At the HSE06 ΔSCF level, a Hf atom (bonded to 5 O at 1.93 to 2.36 Å; 4.0 Å from the defect's centre; 0.7 Å into the amorphous HfO2 from the interface) at an O vacancy with added H (charge +3; 0.9 Å into the amorphous HfO2 from the interface) in a stack of amorphous HfO2/amorphous SiO2 heterostructure (remark: atoms' shifts narrowly missed their lab check; one small model of the interface; includes a wider rearrangement of the stack; atoms move off their sites; the passivant doesn't stay bonded at the defect; the frozen core made Hf's shifts 21% too large in test molecules) shows a defect-induced shift in the Hf 4f binding energy of the same atom of 1.08 eV.
At the r2SCAN+rVV10 level, the band of the antisymmetric C-H stretch of CH3 bonded to Si (6 modes per cell) at the reacting site after the step SiMe3(NMe2) → SiMe3* + NMe2* on W(110), with half a layer of O in threefold hollows (2×1) (1.1 nm² cell) (remark: such values missed their lab check in r2SCAN+rVV10; the product may have lower forms) shows a minimum harmonic wavenumber among the band's modes of 3073 cm^-1 and a max. harmonic freq. in the band of 3133 cm^-1.
At the HSE level, Ir on Ga's site in wurtzite GaN in P63mc (in its lowest form at each charge) (remark: not checked against measurements) shows a minimum eigenvalue of the elastic dipole tensor P(q = +1), electron chemical potential at the VBM (positive for a defect that expands the host) of -0.3 eV, an intermediate principal component of the defect elastic dipole in charge state +1, Fermi energy at the valence-band maximum, positive for a defect that expands the host of 4.3 eV and a maximum principal elastic dipole, charge +1, E_F − E_VBM = 0 (positive for expansion) of 10.8 eV.
At the PBEsol ΔSCF on r2SCAN+rVV10 geometries level, an O atom (in C4CoO4; bonded to C; O-C 1.18 Å) of reacted Co2(CO)8 (split into 2 × C4CoO4 (on Co and Si)) on (111)-oriented CoSi2 with a bare surface ending in the atomic planes Si, Co, Si (at a coverage of 0.91/nm²) (remark: not checked against measurements; other products may be lower) shows a ΔE_B(O 1s) + Φ(adsorbate-free surface), relative to the average over 6 O bonded to C in gaseous Co2(CO)8 of -3.73 eV.